{"compound": "cubic gallium nitride", "space_group": "F-43m", "system": "Sb_Ga at the (111) intrinsic stacking fault, charge state 0", "method": "HSE06 on r2SCAN geometries", "remark": "not checked against measurements", "segregation energy at the site closest to the fault plane (negative = bound) [eV]": 0.094, "ΔE_seg (most favorable site near the fault, negative = segregation favored) [eV]": 0.001}
{"compound": "CoSi(100) slab with one Al atom substituted at the Co site 0.1 Å below its Co/Si-terminated surface", "method": "r2SCAN+rVV10 on rescaled rev-vdW-DF2 geometries", "remark": "the same calculation in rev-vdW-DF2 missed its lab check on pure metals; the slab may have a lower magnetic state", "E_segr from a like site at 4.3 Å depth to this site (negative if exothermic) [eV]": -1.42}
{"compound": "cubic ruthenium", "space_group": "Fm-3m", "system": "interstitial B atom at an intrinsic stacking fault (ISF) on (111)", "method": "PBEsol on rescaled r2SCAN geometries (VASP)", "remark": "not checked against measurements", "segregation energy at the lowest-energy site in the fault (negative = bound) [eV]": 0.912, "ΔE_seg (most favorable site near the fault, negative = segregation favored) [eV]": 0.072}
{"compound": "cubic copper", "space_group": "Fm-3m", "system": "Ge_Cu at the (111) intrinsic stacking fault", "method": "PBEsol on r2SCAN geometries", "remark": "not checked against measurements", "segregation energy at the site closest to the fault plane (negative = bound) [eV]": -0.107}
{"compound": "orthorhombic titanium disilicide", "space_group": "Fddd", "system": "molybdenum on the titanium sublattice at the (001) stacking fault, 1/4[110] shift, indexed in the cell with c > a > b", "method": "r2SCAN meta-GGA", "remark": "not checked against measurements", "segregation energy at the site closest to the fault plane (negative = bound) [eV]": -0.079}
{"compound": "WSi2", "space_group": "I4/mmm", "system": "Ga on Si's site at the stacking fault on (110), with a shift of 1/4[1-11]", "method": "PBEsol on r2SCAN geometries", "remark": "not checked against measurements", "segregation energy at the site closest to the fault plane (negative = bound) [eV]": -0.141}
{"compound": "δ-Ni₂Si(100) slab in which one Ni atom 0.7 Å below the Ni-terminated surface is replaced by Ag", "system": "indexed with b < a < c, Ag off-site after relaxation", "method": "RPBE on rescaled rev-vdW-DF2 geometries", "remark": "the same calculation in rev-vdW-DF2 missed its lab check on pure metals", "E_segr from a like site at 3.8 Å depth to this site (negative if exothermic) [eV]": -1.31}
{"compound": "W", "space_group": "Im-3m", "system": "Ti on W's site at the top of the slip by 1/2[1-11] on (110)", "method": "RPBE on r2SCAN geometries", "remark": "not checked against measurements", "segregation energy at the site closest to the fault plane (negative = bound) [eV]": 0.023}
{"compound": "cubic zinc telluride", "space_group": "F-43m", "system": "Cl_Te at the (111) intrinsic stacking fault, charge state +1", "method": "r2SCAN meta-GGA", "remark": "not checked against measurements", "dopant segregation energy at the site closest to the fault plane, taken from the side of the polar fault with the lower dopant energy, negative values meaning segregation is favored [eV]": -0.010}
{"compound": "cubic molybdenum", "space_group": "Im-3m", "system": "substitutional Nb on the Mo site at the maximum of the generalized stacking fault energy (GSFE) curve for 1/2[1-11] slip on the (110) plane", "method": "PBEsol on r2SCAN geometries", "remark": "not checked against measurements", "segregation energy at the site closest to the fault plane (negative = bound) [eV]": -0.005}
{"compound": "RuAl", "space_group": "Pm-3m", "system": "Co on Ru's site at the top of the slip by [001] on (110)", "method": "PBEsol on r2SCAN geometries", "remark": "not checked against measurements; the reference site may not be converged; this method finds another magnetic state; the straight path's top, though a path that relaxes sideways is lower", "segregation energy at the site closest to the fault plane (negative = bound) [eV]": 0.303, "ΔE_seg (most favorable site near the fault, negative = segregation favored) [eV]": -0.003}
{"compound": "hexagonal zinc oxide", "space_group": "P6₃mc", "system": "He_i at the I2 fault lying in the (0001) plane, charge state 0", "method": "HSE06 on r2SCAN geometries", "remark": "not checked against measurements", "segregation energy at the lowest-energy site in the fault (negative = bound) [eV]": 0.277, "ΔE_seg (most favorable site near the fault, negative = segregation favored) [eV]": -0.001}
{"compound": "hexagonal hafnium", "space_group": "P6₃/mmc", "system": "bismuth on a hafnium site at an I2-type (0001) stacking fault", "method": "r2SCAN meta-GGA", "remark": "not checked against measurements", "segregation energy at the site closest to the fault plane (negative = bound) [eV]": -0.635}
{"compound": "hexagonal indium nitride", "space_group": "P6₃mc", "system": "As_N at the (10-10) IDB* inversion domain boundary, charge state 0", "method": "r2SCAN meta-GGA", "remark": "not checked against measurements", "segregation energy at the site closest to the fault plane (negative = bound) [eV]": 0.106, "ΔE_seg (most favorable site near the fault, negative = segregation favored) [eV]": -0.012}
{"compound": "Si", "space_group": "Fd-3m", "system": "interstitial Cu at the intrinsic stacking fault on (111), charge +1", "method": "PBEsol on rescaled r2SCAN geometries (VASP)", "remark": "not checked against measurements", "segregation energy at the lowest-energy site in the fault (negative = bound) [eV]": 0.009}
{"compound": "Au", "space_group": "Fm-3m", "system": "V on Au's site at the coherent twin boundary on (111)", "method": "r2SCAN meta-GGA", "remark": "not checked against measurements; an electronic state is unsure", "segregation energy at the site closest to the fault plane (negative = bound) [eV]": 0.066, "ΔE_seg (most favorable site near the fault, negative = segregation favored) [eV]": 0.010}
{"compound": "cubic iridium", "space_group": "Fm-3m", "system": "Al_Ir at the (111) CTB", "method": "PBEsol on r2SCAN geometries", "remark": "not checked against measurements; the reference site may not be converged", "segregation energy at the site closest to the fault plane (negative = bound) [eV]": -0.135, "ΔE_seg (most favorable site near the fault, negative = segregation favored) [eV]": -0.114}
{"compound": "one W atom replacing one Sc atom 2.6 Å under the Sc-terminated (010) face of ScSi", "system": "axes c < a < b", "method": "rev-vdW-DF2", "remark": "this method missed its lab check on pure metals; run without spin, though it may be magnetic; reference state: run without spin, though it may be magnetic", "E_segr from a like site at 4.8 Å depth to this site (negative if exothermic) [eV]": 0.18}
{"compound": "hexagonal titanium", "space_group": "P6₃/mmc", "system": "palladium on a titanium site at an I2-type (0001) stacking fault", "method": "r2SCAN meta-GGA", "remark": "not checked against measurements; this method probably overstates the magnetism", "segregation energy at the site closest to the fault plane (negative = bound) [eV]": -0.181, "ΔE_seg (most favorable site near the fault, negative = segregation favored) [eV]": -0.204}
{"compound": "cubic aluminum", "space_group": "Fm-3m", "system": "La_Al at the (111) intrinsic stacking fault", "method": "r2SCAN (VASP)", "remark": "not checked against measurements", "segregation energy at the site closest to the fault plane (negative = bound) [eV]": -0.482}
{"compound": "hexagonal zirconium", "space_group": "P6₃/mmc", "system": "nickel on a zirconium site at an I2-type (0001) stacking fault", "method": "r2SCAN meta-GGA", "remark": "not checked against measurements; a lower structure may be missing", "segregation energy at the site closest to the fault plane (negative = bound) [eV]": -0.052, "ΔE_seg (most favorable site near the fault, negative = segregation favored) [eV]": -0.244}
{"compound": "cubic indium phosphide", "space_group": "F-43m", "system": "Sn_P at the (111) intrinsic stacking fault, charge state -1", "method": "PBEsol on rescaled r2SCAN geometries (VASP)", "remark": "not checked against measurements; uncertain by about 0.005 eV from the potential step across the fault", "dopant segregation energy at the site closest to the fault plane, taken from the side of the polar fault with the lower dopant energy, negative values meaning segregation is favored [eV]": 0.018, "minimum segregation energy over sites near the planar fault, for the side of the polar fault on which the defect has the lower energy, negative if bound to the fault [eV]": 0.007}
{"compound": "SiC", "space_group": "P63mc", "system": "N on C's site at the single Shockley stacking fault (4,2) on (0001), 6H polytype, Zhdanov numbers counted towards the Si face, charge +1", "method": "r2SCAN meta-GGA", "remark": "not checked against measurements", "dopant segregation energy at the site closest to the fault plane, taken from the side of the polar fault with the lower dopant energy, negative values meaning segregation is favored [eV]": 0.113, "minimum segregation energy over sites near the planar fault, for the side of the polar fault on which the defect has the lower energy, negative if bound to the fault [eV]": 0.017}
{"compound": "cubic aluminum phosphide", "space_group": "F-43m", "system": "As_Al at the (111) intrinsic stacking fault, charge state 0", "method": "r2SCAN (VASP)", "remark": "not checked against measurements", "segregation energy at the site closest to the fault plane (negative = bound) [eV]": -0.140, "change in the fault energy per 1% of sites (of the Al sites, estimated for a dilute random solution) [mJ/m²]": -2.8}
{"compound": "substitutional I at the Nb site 0.7 Å below the Si-terminated NbSi₂(10-12) surface", "system": "off-site relaxation of I", "method": "BEEF-vdW on rescaled rev-vdW-DF2 geometries", "remark": "the same calculation in rev-vdW-DF2 missed its lab check on pure metals; a host atom moved far off its site; reference state: a host atom moved far off its site", "E_segr from a like site at 4.1 Å depth to this site (negative if exothermic) [eV]": -5.85}
{"compound": "cubic rhodium", "space_group": "Fm-3m", "system": "Nb_Rh at the (111) intrinsic stacking fault", "method": "PBEsol on r2SCAN geometries", "remark": "not checked against measurements", "segregation energy at the site closest to the fault plane (negative = bound) [eV]": -0.190}
{"compound": "NiAl", "space_group": "Pm-3m", "system": "W on Al's site at the antiphase boundary on (110), with a shift of 1/2[1-11], after sliding sideways from the ideal structure", "method": "PBEsol on r2SCAN geometries", "remark": "not checked against measurements", "segregation energy at the site closest to the fault plane (negative = bound) [eV]": -0.260}
{"compound": "Ge", "space_group": "Fd-3m", "system": "As on Ge's site at the coherent twin boundary on (111), charge +1", "method": "r2SCAN (VASP)", "remark": "not checked against measurements", "segregation energy at the site closest to the fault plane (negative = bound) [eV]": -0.031}
{"compound": "cubic IrAl", "space_group": "Pm-3m", "system": "vacancy on the Ir sublattice at the (110) antiphase domain boundary, 1/2[1-11] shift, after a sideways translation away from the ideal geometry", "method": "RPBE on r2SCAN geometries", "remark": "not checked against measurements; the reference site may not be converged", "segregation energy at the site closest to the fault plane (negative = bound) [eV]": 0.510}
{"compound": "cubic silver", "space_group": "Fm-3m", "system": "Rh_Ag at the (111) CTB", "method": "PBEsol on r2SCAN geometries", "remark": "not checked against measurements", "segregation energy at the site closest to the fault plane (negative = bound) [eV]": 0.040, "ΔE_seg (most favorable site near the fault, negative = segregation favored) [eV]": 0.021}
{"compound": "W_Ti defect 1.1 Å beneath the Si/Ti-terminated (0001) surface of Ti₅Si₃", "method": "r2SCAN+rVV10 on rescaled rev-vdW-DF2 geometries", "remark": "the same calculation in rev-vdW-DF2 missed its lab check on pure metals; the slab may have a lower magnetic state; reference state: not fully relaxed", "E_segr from a like site at 3.8 Å depth to this site (negative if exothermic) [eV]": 0.09}
{"compound": "Ta", "space_group": "Im-3m", "system": "S on Ta's site at the coherent twin boundary on (112), after sliding sideways from the ideal structure", "method": "PBEsol on r2SCAN geometries", "remark": "not checked against measurements; the reference site may not be converged; a lower structure may be missing", "segregation energy at the site closest to the fault plane (negative = bound) [eV]": -0.355, "ΔE_seg (most favorable site near the fault, negative = segregation favored) [eV]": -0.417}